Computed values

Si$_2$Cl$_6$ decomposition (Si$_2$Cl$_6$* → 2 SiCl$_3$*) on Si-terminated tetragonal MoSi$_2$(112) predosed with 6.5 Cl per nm², 1.24 nm² of surface per periodic cell by rev-vdW-DF2 (remark: the surface itself rearranges; the layer rearranges into a higher form than its reference, and a lower one may exist; may include a further rebuilding of the surface; a lower path, on which other bonds change too, may exist) → Si···Si distance in the TS, breaking bond 2.78 Å, magnitude of the TS imaginary frequency with the slab atoms held fixed 11 cm-1, q$_{ads}$(TS), net Bader charge -0.60 e, ZPE correction to the forward barrier -0.03 eV
the reaction SiH2SiH2* → 2 SiH2* on Ni-terminated δ-Ni2Si(100) (axes b < a < c) precovered with 13.4 Si per nm², 1.05 nm² cell by rev-vdW-DF2 (remark: the barrier may be too high, as the path starts above the reactants' lowest state; the saddle has no imaginary mode on a rigid slab) → Si···Si distance in the TS, breaking bond 2.63 Å, q$_{ads}$(TS), net Bader charge 0.15 e, ZPE correction to the forward barrier -0.03 eV